With DFT-r2SCAN, we obtain for a (101)-cut slab of GaZr₄Si (about 8 Å thick (on the ordered crystal's own axes)) a D(E) averaged from about 0.2 eV below to about 0.2 eV above E_F of 0.849 states/eV per atom.
With HSE03, we obtain for hexagonal palladium monotelluride a D(E) averaged from about 0.2 eV below to about 0.2 eV above E_F of 0.421 states/eV per atom and an average electron speed at the Fermi level of 6.824 10⁵ m/s.
With DFT-HSE06, we obtain for Pt₂V₃Nb₃ (10-10) [R32, rhombohedral] (6.1 Å film) a D(E) averaged from about 0.2 eV below to about 0.2 eV above E_F of 0.719 states/eV per atom.
With DFT-PBEsol, we obtain for Al₂NiPtTi₂ (11-20) [P-6m2, hexagonal] (4.3 Å film) a D(E) averaged from about 0.2 eV below to about 0.2 eV above E_F of 1.162 states/eV per atom.
With DFT-r2SCAN, we obtain for PdRh (11-20) [P3m1, trigonal] (6.8 Å film) (remark: doubtful) a D(E) averaged from about 0.2 eV below to about 0.2 eV above E_F of 1.702 states/eV per atom.
Calculations on Sc₃SiSe [P2₁/m, monoclinic] with DFT-HSE06 yield a D(E) averaged from about 0.2 eV below to about 0.2 eV above E_F of 0.646 states/eV per atom.
Calculations on a (110)-cut slab of RhTa₄ (about 10 Å thick ({310} on the underlying cubic axes), with Ti for the outermost Ta) with TASK yield a D(E) averaged from about 0.2 eV below to about 0.2 eV above E_F of 0.920 states/eV per atom.
With HSE12s, we obtain for InAuSr (100) [Pnma, orthorhombic] (7.7 Å film) a D(E) averaged from about 0.2 eV below to about 0.2 eV above E_F of 0.619 states/eV per atom.
With DFT-r2SCAN, we obtain for Au₃Sb₂ (010) [Ibam, orthorhombic] (17.0 Å film) a D(E) averaged from about 0.2 eV below to about 0.2 eV above E_F of 0.427 states/eV per atom.
Calculations on Ga₂In₃PSb₄ [R3m, rhombohedral] with r²SCAN+D3(BJ)-ATM+SOC yield a D(E) averaged from about 0.2 eV below to about 0.2 eV above E_F of 0.058 states/eV per atom.
Calculations on a (110)-cut slab of Cu₂PdSc₂ (about 12 Å thick (on the ordered crystal's own axes), with Ag for the outermost Cu) with DFT-r2SCAN yield a D(E) averaged from about 0.2 eV below to about 0.2 eV above E_F of 0.559 states/eV per atom.
Calculations on Ag₂La₄O [I4/mmm, tetragonal] with DFT-PBEsol yield a D(E) averaged from about 0.2 eV below to about 0.2 eV above E_F of 0.827 states/eV per atom, a Voigt–Reuss–Hill shear modulus of 19.62 GPa, a Young's modulus (Voigt–Reuss–Hill average) of 53.48 GPa, a stiffness matrix element C11 of 102.6 GPa, a stiffness matrix element C12 of 37.71 GPa and a stiffness matrix element C13 of 51.59 GPa.
With DFT (LDA), we obtain for the (110) surface of MgPd2Zn [P4/mmm] (4.2 Å film) (remark: doubtful) a D(E) averaged from about 0.2 eV below to about 0.2 eV above E_F of 0.487 states/eV per atom.
Calculations on Zn₃Ni₂Ti₂ [R-3m, rhombohedral] with r²SCAN+rVV10 yield a D(E) averaged from about 0.2 eV below to about 0.2 eV above E_F of 0.391 states/eV per atom.
Calculations on Zn₄AuHf (11-20) [P6/mmm, hexagonal] (6.4 Å film) with DFT-r2SCAN yield a D(E) averaged from about 0.2 eV below to about 0.2 eV above E_F of 0.410 states/eV per atom.
Calculations on a (010)-cut slab of Bi₇La₃ (about 13 Å thick, with Sb for the outermost Bi) with DFT-PBEsol yield a D(E) averaged from about 0.2 eV below to about 0.2 eV above E_F of 0.494 states/eV per atom.
With HSE06+D3(BJ), we obtain for an atomically thin sheet of SbP (antimony phosphide) [P-1, triclinic] (2 layers) a D(E) averaged from about 0.2 eV below to about 0.2 eV above E_F of 0.112 states/eV per atom.
Calculations on Au₅Sc (10-10) [P-62m, hexagonal] (17.3 Å film) with SG4 yield a D(E) averaged from about 0.2 eV below to about 0.2 eV above E_F of 0.496 states/eV per atom.
Calculations on IrW (110) [P4/mmm, tetragonal] (7.8 Å film) with DFT-HSE06 yield a D(E) averaged from about 0.2 eV below to about 0.2 eV above E_F of 0.658 states/eV per atom.
Calculations on CuPdBa₂P₂ [P-6m2, hexagonal] with DFT-HSE06 yield a D(E) averaged from about 0.2 eV below to about 0.2 eV above E_F of 0.179 states/eV per atom.
Calculations on Mo₂V₃Nb₂ (0001) [R-3m, rhombohedral] (18.7 Å film) with optB88-vdW yield a D(E) averaged from about 0.2 eV below to about 0.2 eV above E_F of 1.205 states/eV per atom.
With WC, we obtain for Al₈Au (100) [I4/mmm, tetragonal] (8.5 Å film) (remark: doubtful) a D(E) averaged from about 0.2 eV below to about 0.2 eV above E_F of 0.381 states/eV per atom.
With DFT-r2SCAN, we obtain for Al₄Fe₃Mn₂ (10-10) [P-3m1, trigonal] (3.5 Å film) a D(E) averaged from about 0.2 eV below to about 0.2 eV above E_F of 0.552 states/eV per atom, a spin polarization near the Fermi level of -8.83 % and a largest atomic spin magnetic moment of 3.760 Bohr magnetons.
Calculations on Mo₂C (dimolybdenum carbide) [Pnnm, orthorhombic] with HISS yield a D(E) averaged from about 0.2 eV below to about 0.2 eV above E_F of 0.442 states/eV per atom.